Computed values

transition-state theory on r2SCAN+rVV10 gives MoO2Cl2 adsorbed on a full inhibitor layer of butylphosphonic acid (bound by BuPO3H2 + OH* → PC4H10O3* + H2O; 4.5 per nm²), less one molecule per cell, on hydroxylated monoclinic ZrO₂ (1̄11) surface with a bridging OH density of 4.5 nm⁻² (in-plane cell area 1.33 nm², pressure of the gas 10 Pa) (remark: not checked against measurements; the reference layer relaxed to a lower form; with estimated vibrations) a log10 of the fractional coverage of physisorbed or chemisorbed intact molecules in equilibrium with the gas at 400 °C, not counting reactions of -7.4.
PW6B95-D3(BJ)//ωB97X-D3(BJ) gives the gas-phase reaction SiCl(CH3)3 + Si(NH2)(OSiH3)3 → Si(CH3)3(NHSi(OSiH3)3) + HCl (second reactant: a molecular model of an amino group on oxide; surface modeled: silicon oxynitride) (remark: not checked against measurements) a relative enthalpy ΔH of the singlet TS in step 2 of 2 at 298 K (separated reactants as zero) of 7.7 kJ mol⁻¹.